DFT results

formula  space group  system  theory  density of states within about 0.4 eV of the Fermi level [states/eV per atom]
V4MoRh5  P4/mmm  Ti substituting for V (site 1 of 2), 25% Ti  DFT-HSE06  0.746